{"compound": "added fluorine atom in amorphous TaC", "system": "averaged over cells", "method": "DFT-r2SCAN", "remark": "not checked against measurements; a site's energy may be too low, if the glass itself settled; a most stable site has a host atom moved to another place, and a lower one may have been missed; an unconverged hop may be higher; leaves out a cell with no converged saddle; a learned potential made the glass", "zero-point correction to the activation energy of diffusion [eV]": 0.00}
{"compound": "an extra S atom in amorphous TiN", "system": "mean over cells", "method": "DFT-r2SCAN", "remark": "not checked against measurements; a site's energy may be too low, if the glass itself settled; a most stable site has a host atom moved to another place, and a lower one may have been missed; an unconverged hop may be higher; one hop may have a higher saddle; a learned potential made the glass", "zero-point correction to the activation energy of diffusion [eV]": 0.00}
{"compound": "added carbon atom in amorphous Ti42C17N41", "system": "averaged over cells", "method": "DFT-r2SCAN", "remark": "not checked against measurements; the glass itself settled at a site, which makes this unsure; a most stable site has a host atom moved to another place, and a lower one may have been missed; an unconverged hop may be higher; the glass itself settled at a saddle, which makes this unsure; one hop may have a higher saddle; exchange with the host's own atoms wasn't searched, and may be easier; a learned potential made the glass", "zero-point correction to the activation energy of diffusion [eV]": -0.04}